{"formula": "reaction Ir(hfac)(CO)2* → Ir(CF3C(O)CC(CF3)O)(CO)2* + H* on Ir(100)", "case": "hfac: hexafluoroacetylacetonate", "xc": "RPBE//rev-vdW-DF2", "remark": "it probably has a faster way to split", "ETS − EIS, with the adsorbed reactant as initial state [eV]": 0.83, "apparent activation energy relative to the gas-phase reactant [eV]": -0.13}
{"formula": "reaction Rh(MeCp)(chd)* → Rh(cyclo[C(CH2)CHCHCHCH])(chd)* + H* on Rh(211) precovered with 7.9 O per nm²", "case": "1.78 nm² cell, chd: 1,3-cyclohexadiene", "xc": "RPBE//rev-vdW-DF2", "remark": "the layer rearranges into a higher form than its reference, and a lower one may exist; an adsorbate's ring lies on the surface, and has nearly left its metal; the reactant is unbound in this method, so this means little", "ETS − EIS, with the adsorbed reactant as initial state [eV]": 0.80}
{"formula": "reaction HfH(cyclo[CCHCHCHCH])(NH)Cl* → Hf(cyclo[CCHCHCHCH])(NH)Cl* + H* on Hf/N-terminated HfN(100)", "xc": "r2SCAN+rVV10//rev-vdW-DF2", "remark": "the same calculation in rev-vdW-DF2 missed its lab check", "ETS − EIS, with the adsorbed reactant as initial state [eV]": 0.66}
{"formula": "reaction Ru(CH3)Cp(CO)2* → Ru(CH2)Cp(CO)2* + H* on Ru(0001) precovered with 7.5 CO per nm²", "case": "1.59 nm² cell", "xc": "optB88-vdW//rev-vdW-DF2", "remark": "the same calculation in rev-vdW-DF2 missed its lab check on clean surfaces' barriers", "ETS − EIS, with the adsorbed reactant as initial state [eV]": 0.51, "apparent activation energy relative to the gas-phase reactant [eV]": -1.72, "ΔETS relative to the clean surface (gas-phase reference for both) [eV]": 0.53}
{"formula": "CH3CH2OH* dissociation to CH3CHOH* and H* on the Mo(110) surface with 2.3 preadsorbed EtCp ligands per nm²", "case": "1.75 nm² cell", "xc": "optB88-vdW//rev-vdW-DF2", "remark": "the same calculation in rev-vdW-DF2 missed its lab check on clean surfaces' barriers", "ETS − EIS, with the adsorbed reactant as initial state [eV]": 0.98, "ETS − E(separately adsorbed products) [eV]": 1.53, "apparent activation energy relative to the gas-phase reactant [eV]": 0.41}
{"formula": "reaction SiH3CH3* → CH3* + SiH3* on Si-terminated tetragonal MoSi2(112) precovered with 16.9 F per nm²", "case": "1.24 nm² cell", "xc": "optB88-vdW//rev-vdW-DF2", "remark": "the same calculation in rev-vdW-DF2 missed its lab check on clean surfaces' barriers; the surface itself rearranges; the layer has a lower arrangement that the search missed; the layer rearranges into a higher form than its reference, and a lower one may exist; may include a further rebuilding of the surface", "ETS − EIS, with the adsorbed reactant as initial state [eV]": 3.43}
{"formula": "reaction SiH3CH3* → SiH2CH3* + H* on Si-terminated CoSi2(111) precovered with 1.8 PF3 per nm²", "case": "1.12 nm² cell", "xc": "optB88-vdW//rev-vdW-DF2", "remark": "the same calculation in rev-vdW-DF2 missed its lab check on clean surfaces' barriers", "ETS − EIS, with the adsorbed reactant as initial state [eV]": 0.57, "ETS − E(separately adsorbed products) [eV]": 1.12, "ΔETS relative to the clean surface (gas-phase reference for both) [eV]": -0.01}